DFT results

With r²SCAN+rVV10 with HSE06 band edges, we obtain for Si_Al in Al2CuAgTe4 (I-42m, tetragonal) (in the growth limit that most favours this defect) a midgap formation energy of 0.94 eV.
Calculations on Na_Ag in orthorhombic Ag2SO4 (in the growth limit that most favours this defect) with r²SCAN with HSE06 band edges yield a midgap formation energy of 0.17 eV.